Crystal	System	Functional	Remark	Initial-state Ga 1s core-level binding energy shift relative to the Ga average in the defect-free film [eV]	ΔE_B(Ga 1s, initial state) with respect to the same site in the defect-free cell [eV]
amorphous ternary oxide containing indium and gallium in a mole ratio of 1 to 2	Ga atom (bonded to 4 O; 2.98 Å from the defect) at an O vacancy holding one H (charge +1; as H on metal; the missing O was bonded to 2 In and 1 Ga; nearest metals Ga at 1.9 Å, In at 2.7 Å, Ga at 3.0 Å, Ga at 3.2 Å and In at 3.2 Å)	r2SCAN meta-GGA	not checked against measurements; a learned potential made the glass; without the cell's charged background, about 0.2 eV higher per unit of positive charge; with the core hole its sign may differ	-0.08	0.07